Calculated properties

| compound | symmetry | experiment | theory | calculated electronic band gap [eV] |
|---|---|---|---|---|
| wurtzite FLi | - | FLi (Fm-3m): band gap = 13.6 eV (direct) | hybrid DFT (HSE06) | 10.0 |
| tetragonal AlO4P | I-4 | AlO4P (phase not stated): optical gap = 8.1 eV | hybrid DFT (HSE06) | 7.7 |
| cubic Co2FeTi | Fm-3m | - | DFT (r2SCAN) | 0.0 |
| orthorhombic Mn6NiSnZn | Imm2 | - | DFT (r2SCAN) | 0.0 |
| LaCo8Br | P-3 | - | DFT (r2SCAN) | 0.0 |
| hexagonal OPYZn | P6_3mc | - | hybrid DFT (HSE06) | 1.8 |
| cubic AlBO3 | P2_13 | - | hybrid DFT (HSE06) | 7.4 |